- TlNb2PS10 (Pc): r2SCAN + SOC valence spin splitting 4 meV, conduction spin splitting 14 meV
- Cs2KAg3As2 (R-3m): r2SCAN + SOC valence spin splitting 0.00 meV, valence spin splitting coefficient α 0.00 eV Å, conduction spin splitting 0.00 meV, conduction spin splitting coefficient α 0.00 eV Å